{"compound": "MnFe5PtNi", "space_group": "Amm2", "method": "MACE-MPA-0 (machine-learned potential)", "remark": "without LO-TO splitting", "highest zone-center phonon [cm⁻¹]": 259}
{"compound": "InGa5N3As3", "space_group": "Pmm2, #25", "method": "PBEsol", "remark": "without LO-TO splitting", "highest zone-center phonon [cm⁻¹]": 595}
{"compound": "Ca2Li5Al2", "space_group": "P4/mmm", "method": "PET-OMAD-S (machine-learned potential)", "remark": "without LO-TO splitting", "highest zone-center phonon [cm⁻¹]": 415}
{"compound": "KFeO3", "space_group": "R-3, #148", "method": "MACE-MPA-0+D3(BJ) (machine-learned potential)", "remark": "without LO-TO splitting", "highest zone-center phonon [cm⁻¹]": 478}